DFT (PBEsol) predicts that the (001) facet of Ruddlesden-Popper Ba2RuO4 (slab thickness = 6.7 Å) has a density of states within about 0.2 eV of the Fermi level of 0.600 states/eV per atom.
DFT (PBE) predicts that the (11-20) surface of rhombohedral Sb (space group R-3m) (8.8 Å film) (remark: doubtful) has a density of states within about 0.2 eV of the Fermi level of 0.205 states/eV per atom.
DFT (PBE) predicts that the (10-11) surface of SrAg4As2 (space group R-3m) (11.8 Å film) has a density of states within about 0.2 eV of the Fermi level of 0.298 states/eV per atom.
DFT (PBEsol) predicts that the (010) facet of Ta1 W1 (space group P2/m) (slab thickness = 11.3 Å) (remark: doubtful) has a density of states within about 0.2 eV of the Fermi level of 0.842 states/eV per atom.
r²SCAN+rVV10 predicts that the (010) facet of ordered W0.5Mo0.5Si2 (space group Cmmm) (slab thickness = 11.7 Å) has a density of states within about 0.2 eV of the Fermi level of 0.283 states/eV per atom.
PBE+D3(BJ) gives Bi1 In1 Mn1 Te4 (space group R3m) a density of states within about 0.2 eV of the Fermi level of 0.405 states/eV per atom, a spin polarisation near the Fermi level of 10.69 % and a largest spin moment on one atom of 4.038 μB.
DFT (PBE) gives the (10-10) facet of N2 Ta1 Ti1 (space group P-3m1) (slab thickness = 5.1 Å) a density of states within about 0.2 eV of the Fermi level of 0.689 states/eV per atom.
DFT-LDA predicts that the (100) surface of TiNbCu2 (space group P2/m) (4.8 Å film) has a density of states within about 0.2 eV of the Fermi level of 1.397 states/eV per atom.
DFT (PBEsol) gives the (100) facet of As1 Cu1 Mn1 (space group P4/nmm) (slab thickness = 7.1 Å) (remark: not the ground state) a density of states within about 0.2 eV of the Fermi level of 0.616 states/eV per atom, a spin polarisation near the Fermi level of -8.09 % and a largest spin moment on one atom of 3.099 μB.
DFT (PBEsol) gives H1 Mo1 V1 (space group Cm) a density of states within about 0.2 eV of the Fermi level of 0.405 states/eV per atom and a mean Fermi velocity of 5.282 10⁵ m/s.
DFT (PBE) predicts that the (010) facet of Ga2 Zr1 (space group Cmmm) (slab thickness = 6.5 Å) has a density of states within about 0.2 eV of the Fermi level of 0.374 states/eV per atom.
DFT (PBE) gives Mo1 Ta1 W1 (space group P3m1) a density of states within about 0.2 eV of the Fermi level of 0.474 states/eV per atom.